Calculated properties

Crystal  Space group  System  Functional  Remark  Result
(101) surface of α-cristobalite SiO2 with 4.9 Q³ silanols/nm²  -  band of the symmetric C-H stretch of CH3 bonded to Ga (2 modes per cell) at the reacting site after the step O-SiMe3* + GaMe3 → O-GaMe2* + SiMe4 (earlier: SiMe3(NMe2) binds at O-H and loses NMe2 as HNMe2), A_cell = 1.6 nm²  rev-vdW-DF2  such values missed their lab check in r2SCAN+rVV10; the product may have lower forms  mean harmonic wavenumber weighted by IR intensity 2950 1/cm
Cs/GaS monolayer with one upper-face S monovacancy (one Cs atom, no substrate)  -  -  HSE06+rVV10 on r²SCAN+rVV10 geometries  the same calculation in r2SCAN+rVV10 missed its lab check  E_sheet + E_free atom − E_sheet+atom at the most stable site 2.47 eV; penetration transition-state energy vs. free atom 2.71 eV; energy at the most stable site relative to an adatom on the pristine sheet -1.02 eV; transition-state energy of through-layer migration, adatom on the pristine layer as reference 4.16 eV
a-InGaZnO4 terminated by OH at an areal density of 6.9 nm⁻²  -  band of the Ga-O stretch of O bonded to Ga, In and Zn (mixed with the Zn-O stretch of O bonded to two Ga and two Zn; one mode per cell) at the reacting site after the step O-H* + ZnEt2 → O-ZnEt* + C2H6, A_cell = 1.2 nm²  DFT-PBEsol  such values missed their lab check in r2SCAN+rVV10; one small patch, and a learned potential made the glass; the product may have lower forms; less sure, as it couples to atoms that were held  ω_harm 501 1/cm
Os (osmium)  P63/mmc  freestanding 1.08 nm thick membrane with (0001) surface orientation, made, 5 atomic layers thick, top surface covered by an ordered fluorine overlayer at 7.7 atoms nm⁻², T = 300 K, current ∥ [11-20], from atomic-sphere projections  DFT-r2SCAN  -  relative contribution of adsorbed fluorine to the ballistic conductance 1.9 %; fraction of the ballistic conductance carried by layer 1 from the top 23.7 %; fraction of the ballistic conductance carried by layer 2 from the top 14.9 %; fraction of the ballistic conductance carried by layer 3 from the top 17.1 %; fraction of the ballistic conductance carried by layer 4 from the top 17.9 %; fraction of the ballistic conductance carried by layer 5 from the top 24.5 %
BAs  F-43m  In on B's site at the As core of the 30° Shockley partial, Burgers vector 1/6⟨112⟩, line along ⟨110⟩, glide plane (111), core structure: glide set, with its core atoms paired along the line, one defect per 13.5 Å of line  DFT-r2SCAN  this method missed its lab check in Si; the clean dislocation would itself be charged  binding energy to the dislocation in charge state 0 (positive = attractive) 1.28 eV
isolated Pt adatom on Cu(110) under 1.5% biaxial tensile strain  -  -  r²SCAN+rVV10  not checked against measurements  minimum activation energy for surface diffusion by hopping 0.503 eV; ΔE_hop, second easiest direction 2.051 eV; exchange-mechanism migration barrier of the adatom at the surface 0.359 eV
anatase titanium(IV) oxide  I41/amd  Mg_Ti-Y_Ti, most stable geometry for each charge state  DFT-HSE06  an unsure charge correction; the pair may not be bound; its two charges lie on unlike sites or axes; not checked against measurements  thermodynamic transition level ε(-1/-3) relative to the valence band maximum at a hydrostatic volumetric strain of +1.5% 1.506 eV; thermodynamic transition level ε(-1/-3) relative to the valence band maximum under +2% biaxial strain in the (001) plane 1.335 eV; (-1/-3) charge transition level above the VBM at +1% strain under uniaxial stress along [100], most favorable defect orientation 1.464 eV
a-InGaZnO (In:Ga:Zn = 1:3:2)  -  O atom (bonded to 2 Ga and 1 Zn; 2.42 Å from the defect) at an O vacancy with one H 2.5 Å away (charge -1; as H on metal; the missing O was bonded to 2 In, 1 Ga and 1 Zn; the metals nearest to the vacant site are In at 1.8 Å, In at 1.9 Å, Ga at 2.3 Å, Zn at 2.5 Å and Zn at 3.7 Å)  HSE06 on r²SCAN geometries  such values missed their lab check; a learned potential made the glass; metals trap two of the electrons, and in HSE06 such forms are almost never as stable as charge +1  C_Q(¹⁷O) 5.47 MHz
F-43m 3C-SiC with V impurities filling 6.25% of the Si sites (N_V = 3.0×10²¹ cm⁻³)  -  periodically repeated neutral impurity with -42m point symmetry, at the pure host's r2SCAN lattice constants, SOC not included  TASK on r²SCAN geometries  not checked against measurements; another form is close in energy, and other methods may prefer it  calculated mean energy of the in-gap dopant band (majority spin, VBM = 0) 1.53 eV; calculated E_bottom(in-gap impurity band, majority spin) − E_V 1.42 eV; calculated upper edge of the majority-spin impurity band in the gap, measured from the valence band maximum 1.63 eV; fractional occupation of the majority-spin impurity band in the band gap 100 %; V site-projected character of the majority-spin impurity band (IB) within the bandgap 82 %; degree of localisation of the majority-spin in-gap impurity band on the atoms neighbouring V 4 %
a-InGaZnO (In:Ga:Zn = 5:1:6)  -  Zn atom (bonded to 5 O; 3.76 Å from the defect) at an O vacancy holding one H (charge +1; as H on metal; the missing O was bonded to 3 In; nearest metals In at 2.1 Å, In at 2.3 Å, In at 2.5 Å, Zn at 3.4 Å and In at 3.5 Å)  DFT-r2SCAN  not checked against measurements; a learned potential made the glass; without the cell's charged background, about 0.2 eV higher per unit of positive charge; with the core hole its sign may differ  initial-state Zn 1s binding energy relative to the average for zinc in the defect-free film 0.06 eV; change in the atom's initial-state Zn 1s binding energy on introducing the defect 0.07 eV
m-HfO2(-111) surface, modified from bare by replacing O with 2 F (3.1 nm⁻²)  -  recoil ejection of HfF from the surface, 16.55 eV outward normal kick, whole HfF moiety with shared ligands, anchored by 4 Hf-O, 2 Hf-F and 1 F-Hf bonds, Hf 1.78 Å below the highest atom, 1.31 nm² cell, 0 K, 1 trajectory  r²SCAN molecular dynamics  may be off, as the trajectory didn't conserve energy well  outgoing polar angle θ_out of HfF2O at the point of escape 54 deg; surface-parallel component of the HfF2O translational energy at escape 1.30 eV; rovibrational kinetic energy of HfF2O as it clears the surface 0.83 eV; slab kinetic energy as HfF2O clears the surface 2.34 eV; largest displacement of any substrate atom when the HfF2O fragment breaks free of the surface 0.93 Å
gaseous Ru(CO)4(NH3)  -  name: amminetetracarbonylruthenium  binary-encounter-Bethe (BEB) theory on G0W0 levels//ωB97X-D3(BJ)  not checked against measurements  electron-impact total ionization cross section (TICS) at 8 eV 0.0973 Å²; electron-impact total ionization cross section (TICS) at 10 eV 0.909 Å²; electron-impact total ionization cross section (TICS) at 12 eV 1.96 Å²; electron-impact total ionization cross section (TICS) at 15 eV 3.41 Å²; electron-impact total ionization cross section (TICS) at 20 eV 7.49 Å²; electron-impact total ionization cross section (TICS) at 30 eV 14.1 Å²